## 5-fold site on the GaF3(01-12) surface, reaction Ga(NH2)2* + F* + NH3(g) → Ga(NH2)3* + HF(g) at a top Ga atom (originally bonded to 5 F), surface area of 2.01 nm² per cell
ωB97M-V//r²SCAN+rVV10 results
remark: not checked against measurements; a state may be metastable
ligand-uptake reaction energy: 0.17 eV

## F-terminated m-ZrO2(-111) (18.0 F nm⁻²), reaction Zr(tfac)* + F* + Htfac(g) → Zr(tfac)2* + HF(g) (tfac = trifluoroacetylacetonate) at a top Zr atom (originally bonded to 6 F; already out on the surface, 6.4 Å from its lattice site), 1.33 nm² cell of a rebuilt version of the surface
ωB97M-V//r²SCAN+rVV10 results
remark: not checked against measurements; crowded by its periodic images; the surface has many rebuilt forms, and lower ones may exist; the surface is metastable, as it has a lower form
ligand-uptake reaction energy: -0.67 eV

## HfF4(-111) facet, reaction Hf(Me2amd)* + F* + H(Me2amd)(g) → Hf(Me2amd)2* + HF(g) (Me2amd = N,N'-dimethylacetamidinate) at a top Hf atom (originally bonded to 6 F), surface area of 1.78 nm² per cell
rev-vdW-DF2//r²SCAN+rVV10 results
remark: not checked against measurements
ligand-uptake reaction energy: 0.08 eV

## six-coordinate site of α-AlF3(01-12), reaction Al(hfac)* + F* + Hhfac(g) → Al(hfac)2* + HF(g) at a top Al atom (originally bonded to 6 F), surface area of 1.92 nm² per cell
r²SCAN+rVV10 results
remark: not checked against measurements; a state may be metastable
ligand-uptake reaction energy: 0.09 eV